compound	space group	theory	result	lab value
GaPtMn6	P-6m2	r²SCAN	atomic volume 14.7 Å^3/atom	-
Ru3P	I-4	r²SCAN	net magnetization 0.00 Bohr magnetons per atom	-
NaClO4·H2O	C2/c	r2SCAN+rVV10	enthalpy of formation -0.82 eV atom⁻¹	formation enthalpy = -678 kJ/mol for NaClO4(H2O) (monoclinic, 298 K)
VMg3O4	P2_1/m	r²SCAN	largest atomic magnetic moment 2.12 Bohr magnetons; magnetisation μ_0M 0.00 T; ferromagnetic stabilization energy relative to the lowest competing magnetic order -258 meV per magnetic atom	-